Calculated properties

Crystal & Space group & System & Method & Result & expt. \\
\hline
Ru$_{4}$Si$_{6}$Y & I$\bar{4}$2m, No. 121 & - & MS0 & energy of formation -0.4 eV per atom & - \\
NNp & P6$_{3}$mc, No. 186 & - & r2SCAN & energy of formation -1.5 eV per atom & NNp (Fm-3m): formation enthalpy -305 kJ/mol (298.15 K, assessed value, from vaporisation data near 2000 K, vapour pressure measurements) \\
Ba$_{5}$Se$_{4}$Te & I4/m, No. 87 & on the lattice of Sr5Se4Te & r2SCAN & shear modulus (Hill average) 26.75 GPa; Young's modulus (Hill average) 71.41 GPa; elastic constant C11 150.1 GPa; elastic constant C12 45.26 GPa; elastic constant C13 21.29 GPa & - \\
Se$_{8}$SnTl$_{4}$ & R3m, No. 160 & -1.5% uniaxial strain along [0001] & SCAN+rVV10 & energy relative to the unstrained cell 1.128 meV/atom; uniaxial stress, positive in tension -0.796 GPa & - \\
Ti & Pm-3n & - & PBEsol & density of states within about 0.2 eV of the Fermi level 2.446 states/eV per atom; spin polarisation near the Fermi level -12.83 %; largest spin moment on one atom 0.203 μB & - \\
Hf2VS2Se4 & Cm & +1% biaxial strain in the (001) plane & vdW-DF2 & spin polarisation near the Fermi level 82.61 %; largest spin moment on one atom 1.199 μB & - \\
Pt$_{5}$Ru & Cmmm, No. 65 & - & r2SCAN & calculated band gap 0.0 eV & - \\
CuFe$_{4}$Hf & F$\bar{4}$3m, No. 216 & - & PET-OMat-S (machine-learned potential) & longitudinal speed of sound in a polycrystal 4.901 km/s; transverse speed of sound in a polycrystal 2.846 km/s; elastic Debye temperature 401.3 K & - \\